Task: estimate the PBEsol+D3(BJ) result for a Cd<sub>3</sub>ZnS<sub>2</sub>Te<sub>2</sub>(11-20) slab (space group P3m1, #156) (8.5 Å slab).
Answer: valence band maximum below the vacuum level 5.63 eV

Task: estimate the GGA-PBEsol result for a Cd<sub>5</sub>ZnSe<sub>6</sub>(10-10) slab (space group P31m, #157) (12.8 Å slab).
Answer: valence band maximum below the vacuum level 5.72 eV

Task: estimate the revTPSS result for a NaSrAs(110) slab (space group F-43m, #216) (10.1 Å slab).
Answer: valence band maximum below the vacuum level 3.53 eV

Q: What does HISS give for the (010) surface of TlGaO2 (space group Ima2) (4.0 Å film)?
A: The valence band maximum below the vacuum level is 6.35 eV.

Task: estimate the HSE result for a TaIrO<sub>4</sub>(001) slab (space group C2/m, #12) (12.7 Å slab).
Answer: valence band maximum below the vacuum level 4.97 eV

Q: What does r²SCAN give for a PbCdSnS<sub>3</sub>(11-20) slab (space group P3m1, #156) (4.0 Å slab)?
A: The valence band maximum below the vacuum level is 5.24 eV.

Q: What does r²SCAN give for the (11-20) surface of TlMnVCl6 (space group P312) (12.6 Å film)?
A: The valence band maximum below the vacuum level is 6.36 eV.

Task: estimate the SCAN result for a CaAl<sub>2</sub>Se<sub>4</sub>(100) slab (space group I422, #97) (3.7 Å slab).
Answer: valence band maximum below the vacuum level 6.20 eV